1. a single W adatom on monolayer 1T-HfS2: rev-vdW-DF2 (remark: the same calculation in r2SCAN+rVV10 missed its lab check on barriers) activation energy for adatom hopping along the easiest direction 0.995 eV
2. amorphous SiO$_2$ film surface with an areal OH density of 4.1/nm², bis(cyclopentadienyl)ruthenium adsorbed on a full inhibitor layer of acetic acid (bound by AcOH + OH* → C2H3O2* + H2O; 3.4 per nm²), cell footprint 1.45 nm², gas pressure set to 10 Pa: transition-state theory on r2SCAN+rVV10 (remark: not checked against measurements; one patch of a glass that a learned potential made; the slab has a lower form; with estimated vibrations) log10(θ) at adsorption-desorption equilibrium for the intact molecule, 250 °C, reactions ignored -6.7
3. H diffusion into the Al/Rh-terminated RhAl(110) surface, hydrogen at 1.3 atoms per nm², moving from its lowest energy minimum at depths up to 2.15 Å to its lowest at depths of 2.15 to 4.3 Å: r2SCAN+rVV10 on rescaled rev-vdW-DF2 geometries (remark: not checked against measurements) overall activation energy (no ZPE) 0.63 eV
4. gaseous PtOF2⁺, doublet, cation of: difluorooxoplatinum: ωB97X-D3(BJ) ZPE correction 0.189 eV
5. amorphous InGaZnO4 (cooled at 270 K/ps), In atom (bonded to 5 O; to 6 O without the defect; 3.03 Å from the defect) at an O vacancy holding one H (charge +1; as H on metal; the missing O was bonded to 2 In and 2 Zn; nearest metals Zn at 1.7 Å, Zn at 2.0 Å, In at 2.1 Å, In at 3.0 Å and In at 3.5 Å): HSE06 on r2SCAN geometries (remark: such values missed their lab check, which had only other elements; a learned potential made the glass; the sign means little, as η is near 1) ¹¹⁵In C_Q 312 MHz
6. third transition state in the aqueous cleavage of the Ti-O bond of Ti(OH)3-OSi(OH)3 (a cluster model of a silicate of Ti) by HF2⁻, 3 further explicit waters, etchant at 1 mol/L, a path on which the metal first binds the new group; at this point: 2 H transfers: ωB97M-V/SMD//B3LYP-D4 Wiberg bond index of the Ti–O bond to the leaving group 0.39, charge of the central Ti in Knizia's intrinsic atomic orbital scheme 1.58 e, IAO charge on the leaving O -0.95 e
7. *C$_2$H$_4$ → *CH$_2$CH + *H on NiSi$_2$(111) (Si-terminated): harmonic transition-state theory on r2SCAN+rVV10//rev-vdW-DF2 (remark: the same calculation in rev-vdW-DF2 missed its lab check on barriers) 200 °C forward rate constant, log10(k/s⁻¹) -0.7, 300 °C forward rate constant, log10(k/s⁻¹) 1.7, 400 °C forward rate constant, log10(k/s⁻¹) 3.3, log10(k$_{rev}$/s⁻¹) at 300 °C, per site at unit coverages 3.0, log10 of the reactive sticking coefficient at 300 °C -4.2
8. La$_3$Pd$_4$ intermetallic (space group R$\bar{3}$), geometry optimized at the r²SCAN level: HSE06 + Boltzmann transport with a constant mean free path (remark: the same calculation in r2SCAN missed its lab check; the mean Hall coefficient's sign depends on the scattering that is assumed; so anisotropic that a polycrystal's value can lie far from the mean) low-field Hall coefficient R$_0$ for H ∥ a at T = 295 K -2.15 ×10⁻¹⁰ m³/C, normal Hall coefficient at 295 K in a weak magnetic field parallel to c (negative for n-type conduction) 1.38 ×10⁻¹⁰ m³/C, direction-averaged initial slope dρ_H/dB of the ordinary Hall resistivity at 295 K (negative if electron-like) -0.969 ×10⁻¹⁰ m³/C
9. Mo(110) with adsorbed MoO$_2$I$_2$: detailed balance with unit sticking on optB88-vdW//rev-vdW-DF2 (remark: the same calculation in rev-vdW-DF2 missed its lab check on binding energies) log10 of the desorption rate constant in s⁻¹ at 200 °C -46.0, log10 of the desorption rate constant in s⁻¹ at 300 °C -34.7, log10 of the desorption rate constant in s⁻¹ at 400 °C -26.9
10. amorphous HfO$_2$ film surface with an areal OH density of 6.7/nm², MoCl5 adsorbed on a full inhibitor layer of (dimethylamino)trimethylsilane (bound by SiMe3(NMe2) + H* → SiC3H9* + C2H7N; 2.5 per nm²), cell footprint 1.19 nm², gas pressure set to 10 Pa: transition-state theory on optB88-vdW//r2SCAN+rVV10 (remark: not checked against measurements; one patch of a glass that a learned potential made; with estimated vibrations) log10(θ) at adsorption-desorption equilibrium for the intact molecule, 400 °C, reactions ignored -6.7
11. gas-phase reaction Mo(Me-amd)3 → Mo(Me-amd)2 + Me-amd, Me-amd: N,N'-dimethylacetamidinato: ωB97M(2)//PBE0-D3(BJ) (remark: not checked against measurements) BDE_298 354.9 kJ mol⁻¹
12. gas-phase reaction Rh(hfac)(cod) → Rh(hfac) + cod, cod: 1,5-cyclooctadiene, hfac: hexafluoroacetylacetonato: a collision-limit estimate on ωB97M-V//PBE0-D3(BJ) (remark: not checked against measurements; the functionals disagree widely; a ground state's spin is unsure) upper bound on log10(k∞/s⁻¹) at 200 °C -17.0, upper bound on log10(k∞/s⁻¹) at 300 °C -10.2, upper bound on log10(k∞/s⁻¹) at 400 °C -5.5